First-principles data

compound, symmetry, case, method, remark, result
Mo3 N2 Ti1, Imm2, -, r2SCAN+rVV10, doubtful: it includes the strain energy of another functional's geometry, formation energy -0.73 eV/atom
WMoSi4, Cmmm, "(010) surface, 11.7 Å film", DFT-PBEsol, -, mean distance to the nearest neighbour 2.548 Å; distance between the film's outermost nuclei 10.24 Å; shortest distance between two atoms 2.507 Å
Cd1 Mg1 O3 Zn1(11-20) surface, P3m1, slab thickness = 4.7 Å, DFT (LDA), -, ionization potential 5.72 eV
Ge1 O4 Si1(010) surface, Cmmm, slab thickness = 12.4 Å, vdW-DF-cx, -, theoretical band gap 1.85 eV
TaNb2C3, P-3m1, "W substituting for Nb, 1 in 8", PET-MAD-S 1.6 (machine-learned potential), -, substitution energy 1.74 eV
Co6Ni2SiGe3, Pm, -, DFT-PBEsol, -, magnetic moment 0.23 μB/atom
Al8 Cu1 Mo2 Ni1, P4/mmm, "Sn substitutional on Al (Sn_Al), 1/16 substitution", DFT (LDA), -, density of states within about 0.4 eV of the Fermi level 0.195 states/eV per atom
Ag1 Ba1 Ni1 P2, I-4m2, -, DFT (LDA), -, theoretical band gap 0.00 eV